First-principles data

crystal, symmetry, functional, remark, Debye temperature from elastic constants [K]
tetragonal TiCu₂Sb, #123, HSE06 hybrid DFT, -, 370.9
LuSc4, I4/mmm, DFT (PBEsol), -, 266.3
tetragonal PtAu₃, #123, r2SCAN meta-GGA, -, 150.5
tetragonal Sr₂MnO₂F₂, #139, DFT (PBEsol), not the ground state, 455.8
Zr2TaNb5Se12, P1, DFT (PBEsol), -, 278.6
monoclinic B₃AlN₃As, #8, HSE06 hybrid DFT, -, 1051
trigonal In₅AlN₃P₃, #156, HSE12s, -, 356.6
OsSb2, Pnnm, DFT (PBEsol), -, 344.5
rhombohedral SrCaC₂O₆, #148, MACE-MPA-0 (machine-learned potential), -, 417.8
monoclinic K₂Li₂HfSe₄, #12, DFT (PBEsol), -, 247.0
monoclinic ZnCd₂HgSe₄, #8, DFT-LDA, -, 188.4
cubic Al₄PN₃, #221, PET-OMat-S (machine-learned potential), -, 920.1